Simulation summary

At the TPSS level, B2 ScRu in Pm-3m shows a DOS within ~0.2 eV of EF of 0.877 states/eV per atom and a mean magnitude of the group velocity on the Fermi surface of 5.335 10⁵ m/s.

At the rev-vdW-DF2 level, NbAg in #51 shows a DOS within ~0.2 eV of EF of 0.639 states/eV per atom and a mean magnitude of the group velocity on the Fermi surface of 4.548 10⁵ m/s.

According to DFT-PBEsol, TiVO4 in #65 ((100) in-plane biaxial strain of -1.2%) has a DOS within ~0.2 eV of EF of 0.446 states/eV per atom, a spin polarization near EF of 95.09 %, a highest spin magnetic moment among all atomic sites of 0.909 μ_B, an energy relative to the unstrained structure of 5.939 meV atom⁻¹ and a mean in-plane normal stress in the tension-positive convention of -7.686 GPa.

At the vdW-DF2 level, TiTaC2 in R-3m shows a DOS within ~0.2 eV of EF of 0.327 states/eV per atom.

At the AM05 level, MnSe (manganese monoselenide) in #194 (cell parameters taken from NiSe) shows a DOS within ~0.2 eV of EF of 1.160 states/eV per atom, a mean magnitude of the group velocity on the Fermi surface of 2.362 10⁵ m/s, a spin polarization near EF of -43.94 % and a highest spin magnetic moment among all atomic sites of 2.782 μ_B.

At the DFT (LDA) level, ZrMoS4 in #10 shows a DOS within ~0.2 eV of EF of 0.606 states/eV per atom.

According to DFT-PBEsol, Pt3PdZn4 in #25 (biaxially strained by +2.25% in the (001) plane, cell otherwise fixed) has a DOS within ~0.2 eV of EF of 0.243 states/eV per atom, an energy relative to the unstrained structure of 16.08 meV atom⁻¹ and a mean in-plane normal stress in the tension-positive convention of 7.817 GPa.

According to DFT-PBEsol, PdSi (palladium monosilicide) in #129 has a DOS within ~0.2 eV of EF of 0.254 states/eV per atom and a mean magnitude of the group velocity on the Fermi surface of 6.999 10⁵ m/s.